Computed values

With r2SCAN on HSE06 geometries, we obtain for a Li interstitial defect (Li_i) in α-quartz silicon dioxide (charge 0, spin 1/2, about C1 symmetry, nucleus: O with 2 Si at 1.60 to 1.61 Å, 3.46 Å from the atom with the most spin) (remark: this charge is never the stable one; its structure isn't quite that of the measured centre) an electric quadrupole interaction constant eQV_zz/h of O-17 of -5.26 MHz and a spin density integrated over the atom's Voronoi cell of 0.036 electrons.

Calculations on a Hf monovacancy (V_Hf) in polar orthorhombic hafnium dioxide in Pca2_1 (charge -1, spin 1/2, about C1 symmetry, nucleus: O with 1 O at 1.32 Å and 2 Hf at 2.26 to 2.39 Å, 1.32 Å from the atom with the most spin) with r2SCAN on HSE06 geometries (remark: the state is in doubt; the electron may be partly the host's own) yield an electric quadrupole interaction constant eQV_zz/h of O-17 of -14.4 MHz and a spin density integrated over the atom's Voronoi cell of 0.326 electrons.